Computed values

Compound, Space group, Case, Method, Result
ZrIrSb, F-43m, -, r²SCAN, ΔEf -1.11 eV atom⁻¹
tetragonal K2SeCl4, I4/mmm, (101) slab, r2SCAN+rVV10, valence band maximum below the vacuum level 5.57 eV